DFT results

- otherwise clean Si(001)-(2×1) with all first-layer atoms being Ge, reaction PH2* → PH* + H* (decomposition of an adsorbed fragment; the group's H moves to a surface Ge atom that is two bonds from its site, and its P atom bonds to a surface Ge atom that is two bonds from its site) at the two atoms of one dimer (Ge-PH2 and Ge-H), 2.36 nm² surface cell: r2SCAN+rVV10 (remark: a state with two lone dangling bonds may have a lower, spin-polarized form) H-Ge bond length of the newly formed bond in the product 1.53 angstrom, P-Ge bond length of the newly formed bond in the product 2.46 angstrom
- otherwise adsorbate-free Ge(001)-(2×1), reaction BH* → B* + H* (decomposition of an adsorbed fragment; the group's H moves to a surface Ge atom that is bonded to its site) bridging neighbouring atoms of two dimers in one row (Ge and Ge), 2.56 nm² surface cell: r2SCAN+rVV10 (remark: other bonds change too; the surface rearranged as it relaxed) H-Ge bond length of the newly formed bond in the product 1.54 angstrom